Simulation summary

crystal; space group; theory; length of lattice vector a [Å]; unit-cell edge length b [Å]; lattice constant c [Å]
Co7LuO12; Immm, #71; PBE+U; 7.134; 7.136; 7.151